{"formula": "SrBr2", "sg": "P4/n", "xc": "r2SCAN", "magnetic moment per atom [Bohr magnetons per atom]": 0.00}
{"formula": "BCoTi", "sg": "No. 189", "case": "spin polarization neglected", "xc": "r2SCAN", "atomic volume [Å³/atom]": 10.1}
{"formula": "BeN₂Zr", "sg": "No. 156", "xc": "r2SCAN", "crystal density [g/cm^3]": 5.00, "energy above the convex hull of competing phases [meV/atom]": 192, "atomization energy per atom [eV atom⁻¹]": 6.14}
{"formula": "Ga2MoN4", "sg": "R-3", "xc": "r2SCAN", "crystal density [g/cm^3]": 5.06, "energy above the convex hull of competing phases [meV/atom]": 157, "atomization energy per atom [eV atom⁻¹]": 4.76}
{"formula": "In₇O₈Si₂", "sg": "No. 225", "case": "(111) slab", "xc": "PBEsol", "E_surf [J m-2]": 0.12}
{"formula": "C₂NiPr", "sg": "No. 38", "xc": "r2SCAN", "atomic volume [Å³/atom]": 13.5}
{"formula": "LuCuO3", "sg": "Pnma", "xc": "Boltzmann equation in the hybrid HSE06", "off-diagonal share of the phonon thermal conductivity at 300 K calculated with HSE06 [%]": 5.00, "κ_L,max/κ_L,min at 300 K (HSE06, BTE)": 2.41, "LTC in the most thermally resistive direction at 300 K from the phonon Boltzmann equation at the HSE06 level [W m-1 K-1]": 4.02, "mean relative phonon linewidth at 300 K (HSE06) [%]": 1.6, "direction-averaged lattice thermal conductivity κ_lat at 300 K from the HSE06 phonon BTE [W m-1 K-1]": 6.40}
{"formula": "Ba₃C", "sg": "No. 193", "case": "(11-20) slab", "xc": "r2SCAN+D3", "work function φ [eV]": 2.36}
{"formula": "niobium diphosphide", "sg": "No. 12", "case": "gap: HSE06, wavelength: 365, period: 100, width: 30, height: 150", "xc": "PBEsol, with independent particles", "film refractive index at 365 nm": 4.16, "k (film, λ = 365 nm)": 2.50}
{"formula": "SrGeO3", "sg": "P-1", "xc": "r2SCAN", "crystal density [g/cm^3]": 4.59, "energy above the convex hull of competing phases [meV/atom]": -40, "atomization energy per atom [eV atom⁻¹]": 5.36, "observed": "density = 4.47 g/cm³ (triclinic, direct density measurement)"}
{"formula": "paramontroseite vanadium(IV) oxide", "xc": "r2SCAN", "shear modulus [GPa]": 60, "E-modulus [GPa]": 146}
{"formula": "CsO₈Ta₃", "sg": "No. 63", "case": "temperature: 300", "xc": "HSE06", "c-axis lattice thermal conductivity at 300 K from the Boltzmann transport equation with HSE06 [W m-1 K-1]": 2.27}